Calculated properties

## CaTe (Pm3̄m, cubic), under 1.5 GPa pressure
DFT (LDA) results
remark: doubtful: it includes the strain energy of another functional's geometry
enthalpy relative to the NiAs type structure: 239.7 meV/atom